DFT results

According to GGA-PBEsol, the point defect V_Bi^{0} in BiGaO3 (Cm, No. 8) (supercell size: 30 atoms, reference: pure elements) has a defect formation energy of 5.97 eV.